{"compound": "tetragonal Ti3Cu2", "space_group": "I4/mmm, No. 139", "system": "4 GPa", "method": "r2SCAN+SOC", "density of electronic states g(E) within roughly 0.2 eV on either side of the Fermi level [states/eV per atom]": 0.999}
{"compound": "hexagonal NbPdGe", "space_group": "P63mc, No. 186", "method": "GGA-PBEsol", "density of electronic states g(E) within roughly 0.2 eV on either side of the Fermi level [states/eV per atom]": 0.664, "VRH shear modulus G [GPa]": 61.05, "modulus of elasticity (Hill average) [GPa]": 164.6, "second-order elastic constant C11 [GPa]": 297.8, "second-order elastic constant C12 [GPa]": 175.3, "second-order elastic constant C13 [GPa]": 128.5}
{"compound": "orthorhombic Sr2CuO3 (distrontium copper trioxide)", "space_group": "Immm, No. 71", "method": "rev-vdW-DF2", "density of electronic states g(E) within roughly 0.2 eV on either side of the Fermi level [states/eV per atom]": 0.123}
{"compound": "tetragonal TiCo2Pt", "space_group": "P4/mmm, No. 123", "system": "-0.75% isotropic strain within the (001) plane", "method": "LDA (VWN)", "density of electronic states g(E) within roughly 0.2 eV on either side of the Fermi level [states/eV per atom]": 0.994, "average electron speed at the Fermi level [10⁵ m/s]": 2.333, "near-EF spin polarization [%]": -53.74, "maximum site-projected spin moment [μB]": 1.023}
{"compound": "tetragonal HfCuSi2", "space_group": "P4/nmm, No. 129", "system": "+1.2% isotropic strain within the (001) plane", "method": "r²SCAN", "density of electronic states g(E) within roughly 0.2 eV on either side of the Fermi level [states/eV per atom]": 0.393, "energy difference ΔE with respect to the unstrained lattice [meV per atom]": 3.326, "mean in-plane stress σ∥ (positive = tensile) [GPa]": 2.817}
{"compound": "Au2In3", "space_group": "P-3m1", "method": "HSE", "density of electronic states g(E) within roughly 0.2 eV on either side of the Fermi level [states/eV per atom]": 0.309}
{"compound": "TiPtZn", "space_group": "P4/nmm", "method": "HISS", "density of electronic states g(E) within roughly 0.2 eV on either side of the Fermi level [states/eV per atom]": 0.292}
{"compound": "orthorhombic ordered LuZnAl2Si0.5Ge0.5", "space_group": "Amm2, No. 38", "system": "constrained to the La2Zn2Al4SiGe lattice", "method": "HSE", "density of electronic states g(E) within roughly 0.2 eV on either side of the Fermi level [states/eV per atom]": 0.470}
{"compound": "cubic IrPdCuGa", "space_group": "F-43m, No. 216", "system": "+2% isotropic strain within the (001) plane", "method": "HSE", "density of electronic states g(E) within roughly 0.2 eV on either side of the Fermi level [states/eV per atom]": 0.242, "average electron speed at the Fermi level [10⁵ m/s]": 7.939, "energy difference ΔE with respect to the unstrained lattice [meV per atom]": 7.482, "mean in-plane stress σ∥ (positive = tensile) [GPa]": 4.540}
{"compound": "trigonal Nb2SnS3Se3", "space_group": "P3m1, No. 156", "method": "WC", "density of electronic states g(E) within roughly 0.2 eV on either side of the Fermi level [states/eV per atom]": 0.493}
{"compound": "rhombohedral Ga5N2P2As", "space_group": "R3m, No. 160", "method": "r2SCAN+SOC", "density of electronic states g(E) within roughly 0.2 eV on either side of the Fermi level [states/eV per atom]": 0.050}
{"compound": "L11 PtCu", "method": "optB88-vdW", "density of electronic states g(E) within roughly 0.2 eV on either side of the Fermi level [states/eV per atom]": 0.466, "average electron speed at the Fermi level [10⁵ m/s]": 6.934}
{"compound": "Bi2Te5", "space_group": "C2/m", "method": "rVV10", "density of electronic states g(E) within roughly 0.2 eV on either side of the Fermi level [states/eV per atom]": 0.219}
{"compound": "TiInSn", "space_group": "Cmcm", "method": "r²SCAN", "density of electronic states g(E) within roughly 0.2 eV on either side of the Fermi level [states/eV per atom]": 0.538}
{"compound": "tetragonal LaRu2SiAs", "space_group": "I4mm, No. 107", "system": "+0.5% isotropic strain within the (001) plane", "method": "optB88-vdW", "density of electronic states g(E) within roughly 0.2 eV on either side of the Fermi level [states/eV per atom]": 0.434, "energy difference ΔE with respect to the unstrained lattice [meV per atom]": 0.763, "mean in-plane stress σ∥ (positive = tensile) [GPa]": 1.378}
{"compound": "orthorhombic La2PdIrAl4", "space_group": "Amm2, No. 38", "method": "BEEF-vdW", "density of electronic states g(E) within roughly 0.2 eV on either side of the Fermi level [states/eV per atom]": 0.760}
{"compound": "rhombohedral TaMo6", "space_group": "R-3m, No. 166", "system": "+2% biaxial strain in (0001), no Poisson relaxation", "method": "r²SCAN", "density of electronic states g(E) within roughly 0.2 eV on either side of the Fermi level [states/eV per atom]": 0.495, "energy difference ΔE with respect to the unstrained lattice [meV per atom]": 22.16, "mean in-plane stress σ∥ (positive = tensile) [GPa]": 10.66}
{"compound": "orthorhombic AlBNP", "space_group": "Pmm2, No. 25", "system": "+2.4% axial strain in the [001] direction", "method": "LDA", "density of electronic states g(E) within roughly 0.2 eV on either side of the Fermi level [states/eV per atom]": 0.179, "average electron speed at the Fermi level [10⁵ m/s]": 8.056, "energy difference ΔE with respect to the unstrained lattice [meV per atom]": 3.846, "uniaxial stress (+ tensile, − compressive) [GPa]": 4.554}
{"compound": "hexagonal Mo2CSi", "space_group": "P63/mmc, No. 194", "system": "constrained to the Ti2CSi lattice", "method": "LDA (VWN)", "density of electronic states g(E) within roughly 0.2 eV on either side of the Fermi level [states/eV per atom]": 0.631}
{"compound": "cubic AlHfIr2", "space_group": "Fm-3m, No. 225", "system": "constrained to the MgHfIr2 lattice", "method": "AM05", "density of electronic states g(E) within roughly 0.2 eV on either side of the Fermi level [states/eV per atom]": 0.900, "average electron speed at the Fermi level [10⁵ m/s]": 3.085}
{"compound": "tetragonal Ti2Au2CuZnAl2", "space_group": "P-4m2, No. 115", "method": "LDA", "density of electronic states g(E) within roughly 0.2 eV on either side of the Fermi level [states/eV per atom]": 0.730}
{"compound": "trigonal PdPtSb2", "space_group": "P-3m1, No. 164", "method": "HSE", "density of electronic states g(E) within roughly 0.2 eV on either side of the Fermi level [states/eV per atom]": 0.404}
{"compound": "ScHfSn", "space_group": "P4/nmm", "method": "r²SCAN", "density of electronic states g(E) within roughly 0.2 eV on either side of the Fermi level [states/eV per atom]": 0.558, "free-carrier plasma energy averaged over all directions [eV]": 2.793, "free-carrier plasma energy in the ab plane [eV]": 3.221, "c-axis Drude plasma frequency [eV]": 1.629, "ρ0λ averaged over transport directions [10⁻¹⁶ Ω m²]": 24.41, "basal-plane ρλ [10⁻¹⁶ Ω m²]": 18.44}
{"compound": "trigonal InSnSb", "space_group": "P3m1, No. 156", "system": "+0.75% axial strain in the [0001] direction", "method": "GGA-PBEsol", "density of electronic states g(E) within roughly 0.2 eV on either side of the Fermi level [states/eV per atom]": 0.398, "average electron speed at the Fermi level [10⁵ m/s]": 8.915}
{"compound": "BaLaCu2Ge2", "space_group": "P4mm", "method": "GGA-PBEsol", "density of electronic states g(E) within roughly 0.2 eV on either side of the Fermi level [states/eV per atom]": 0.455, "VRH shear modulus G [GPa]": 26.22, "modulus of elasticity (Hill average) [GPa]": 65.46, "second-order elastic constant C11 [GPa]": 109.0, "second-order elastic constant C12 [GPa]": 22.64, "second-order elastic constant C13 [GPa]": 25.74}
{"compound": "ε-Fe2N-type vanadium hemicarbide", "method": "LDA (VWN)", "density of electronic states g(E) within roughly 0.2 eV on either side of the Fermi level [states/eV per atom]": 0.554}
{"compound": "orthorhombic B19 titanium nickelide", "method": "r2SCAN+SOC", "density of electronic states g(E) within roughly 0.2 eV on either side of the Fermi level [states/eV per atom]": 0.820}
{"compound": "cubic ScTiRuFe", "space_group": "F-43m, No. 216", "method": "r²SCAN", "remark": "doubtful", "density of electronic states g(E) within roughly 0.2 eV on either side of the Fermi level [states/eV per atom]": 0.855, "average electron speed at the Fermi level [10⁵ m/s]": 3.472, "near-EF spin polarization [%]": -61.83, "maximum site-projected spin moment [μB]": 1.741}
{"compound": "cubic AlTe (aluminium monotelluride)", "space_group": "Fm-3m, No. 225", "system": "+0.75% axial strain in the [001] direction", "method": "SCAN", "density of electronic states g(E) within roughly 0.2 eV on either side of the Fermi level [states/eV per atom]": 0.421, "average electron speed at the Fermi level [10⁵ m/s]": 10.34, "energy difference ΔE with respect to the unstrained lattice [meV per atom]": 0.334, "uniaxial stress (+ tensile, − compressive) [GPa]": 0.674}
{"compound": "rhombohedral Hf3TiN3", "space_group": "R3m, No. 160", "method": "HSEsol", "density of electronic states g(E) within roughly 0.2 eV on either side of the Fermi level [states/eV per atom]": 0.544}
{"compound": "hexagonal Sc3NiAl3Si2", "space_group": "P-62m, No. 189", "method": "GGA-PBEsol", "density of electronic states g(E) within roughly 0.2 eV on either side of the Fermi level [states/eV per atom]": 0.443, "VRH shear modulus G [GPa]": 84.33, "modulus of elasticity (Hill average) [GPa]": 202.9, "second-order elastic constant C11 [GPa]": 208.0, "second-order elastic constant C12 [GPa]": 63.55, "second-order elastic constant C13 [GPa]": 69.26}
{"compound": "hexagonal Zr5In", "space_group": "P-62m, No. 189", "method": "HSE", "density of electronic states g(E) within roughly 0.2 eV on either side of the Fermi level [states/eV per atom]": 0.579}